Simulation summary

According to r2SCAN on r2SCAN+rVV10 geometries, a C atom (bonded to H, O and C, and to 2 Ru of the surface) of intact adsorbed MeCHO on Ru(0001) (clean surface) (areal coverage of 0.99 per square nanometer) (remark: at best metastable, as a reacted form is lower) has a Bader charge of C (ground state) of 0.41 e, a Bader charge of C (with the core hole, counting its charge) of -0.48 e and an adsorbate's gain of Bader electrons with the core hole (which overstates the charge transfer) of 0.90. At the r2SCAN on r2SCAN+rVV10 geometries level, a C atom (bonded to 3 F and C) of intact adsorbed CF3COOH on clean α-Al2O3(0001) (areal coverage of 0.73 per square nanometer) (remark: at best metastable, as a reacted form is lower; a bond of the surface opens; less sure, as electrons probably drifted into a level that the hole pulls down) shows a Bader charge of C (with the core hole, counting its charge) of 0.89 e and an adsorbate's gain of Bader electrons with the core hole (which overstates the charge transfer) of 0.32.